Computed values

Task: estimate the r2SCAN+rVV10 result for α-W(100) on a cubic NaF(100) substrate, fit 2.
Answer: shortest nearest-neighbour distance across the interface 2.22 Å and interfacial dipole 2.69 eV

Task: estimate the r2SCAN+rVV10 result for I4/mcm Mo5Ge3(101) on R-3 ZnSnF6(01-12).
Answer: shortest nearest-neighbour distance across the interface 2.03 Å and interfacial dipole -1.71 eV

Q: What does r2SCAN+rVV10 give for P63/mmc La(0001) on P63mc BeO(11-20)?
A: The shortest nearest-neighbour distance across the interface is 2.49 Å and the interfacial dipole is 0.413 eV.

Q: What does r2SCAN+rVV10 give for fcc Au(111) on a rhombohedral CdCl₂(0001) substrate?
A: The shortest nearest-neighbour distance across the interface is 3.30 Å and the interfacial dipole is 0.489 eV.

Task: estimate the r2SCAN+rVV10 result for cubic CoSi₂(111) on a hexagonal BN(0001) substrate.
Answer: shortest nearest-neighbour distance across the interface 3.46 Å and interfacial dipole 0.487 eV

Task: estimate the r2SCAN+rVV10 result for Cmce Ga(001) on Fm-3m MgO(100), fit 2.
Answer: shortest nearest-neighbour distance across the interface 2.14 Å and interfacial dipole 1.40 eV

Task: estimate the r2SCAN+rVV10 result for α-Al(110) on a rhombohedral SrNiF₆(112̄0) substrate.
Answer: shortest nearest-neighbour distance across the interface 1.69 Å and interfacial dipole -3.48 eV

Task: estimate the r2SCAN+rVV10 result for cubic ZrMo₂(100) on a monoclinic La₂Si₂O₇(011) substrate.
Answer: shortest nearest-neighbour distance across the interface 2.12 Å and interfacial dipole 2.51 eV

Task: estimate the r2SCAN+rVV10 result for cubic Ti₂C(100) on a cubic BaZrO₃(100) substrate.
Answer: shortest nearest-neighbour distance across the interface 2.05 Å and interfacial dipole 1.57 eV

Task: estimate the r2SCAN+rVV10 result for cubic ScSb(100) on an orthorhombic Zn₂SnO₄(010) [spinel (110)] substrate.
Answer: shortest nearest-neighbour distance across the interface 1.90 Å and interfacial dipole 0.0793 eV

Q: What does r2SCAN+rVV10 give for Pm-3n Nb3Te(100) on I41/amd TiO2(112)?
A: The shortest nearest-neighbour distance across the interface is 2.07 Å and the interfacial dipole is -1.64 eV.

Q: What does r2SCAN+rVV10 give for cubic RuAl(100) on a cubic GaN(110) substrate, fit 2?
A: The shortest nearest-neighbour distance across the interface is 1.93 Å and the interfacial dipole is -0.133 eV.